Computed values

crystal & system & method & remark & result \\
\hline
surface-hydroxylated m-ZrO$_2$(-111) (4.5 OH_br/nm²) & Zr atom (in C9H24N3Zr; bonded to 3 N, and to 2 O of the surface) of the adsorbed product of the step O-H* + Zr(NEtMe)4 → O-Zr(NEtMe)3* + HNEtMe, coverage 0.75 per nm² & PBEsol ΔSCF on r2SCAN+rVV10 geometries & its lab check passed, but had no case like this; its calibration, in a metal, may not carry over; the product may have lower forms; less sure for a transition metal in a compound & Zr 3d5/2 XPS binding energy referred to the vacuum level of the surface before adsorption and calibrated to a single measured peak 185.00 eV \\
α-cristobalite SiO$_2$(101) surface with 4.9 single silanol groups per nm² & surface O atom (bonded to H and Si, and to Hf of the adsorbate; 0.2 Å below the adsorbate-free surface's top heavy atom) beside the adsorbed product of the step Al-O-H* + HfCl4 → Al-O-HfCl3* + HCl (earlier: AlMe3 monomer binds at O-H and loses Me as CH4, then H2O replaces the grafted group's Me with OH, releasing CH4 (twice)), coverage 0.61 per nm² & HSE06 ΔSCF on r2SCAN+rVV10 geometries & its lab check passed, but had no case like this; the product may have lower forms & O 1s XPS binding energy referred to the vacuum level of the surface before adsorption and calibrated to a single measured peak 539.62 eV; XPS chemical shift of O 1s from the substrate component 1.67 eV \\